At the DFT (PBEsol) level, a Ni atom occupying a Co lattice site (Ni(Co)) (site 4 of 4) in TiTa2Co9 (P4/mmm) (5.56% Ni) shows a lattice parameter a of 3.575 Å, a c of 10.66 Å, a doped-site bond distance d_avg, averaged over the 12 nearest neighbours of 2.504 Å and an atomic volume change ΔΩ/Ω_0 of 0.106 %.

According to DFT (PBE), Cd4Te3Se (P63mc) has a computed band gap E_g of 0.5 eV.